{"compound": "Zr2TaSb", "space_group": "P4/mmm, tetragonal", "method": "HSE06", "density of states within about 0.2 eV of the Fermi energy [states/eV per atom]": 0.380, "average band velocity magnitude at EF [10⁵ m/s]": 5.756}
{"compound": "Mg3Pd4Al2", "space_group": "P-3m1, trigonal", "system": "constrained to the Mg3Pd4Hg2 lattice", "method": "HSE06", "remark": "doubtful", "density of states within about 0.2 eV of the Fermi energy [states/eV per atom]": 0.306}
{"compound": "NaRuO3", "space_group": "P21/m", "method": "AM05", "density of states within about 0.2 eV of the Fermi energy [states/eV per atom]": 0.562, "electron spin polarization in an energy window around EF [%]": 56.14, "maximum spin magnetic moment on a single atom [μ_B]": 0.585}
{"compound": "InSnSb", "space_group": "P63mc, hexagonal", "method": "r2SCAN", "density of states within about 0.2 eV of the Fermi energy [states/eV per atom]": 0.381}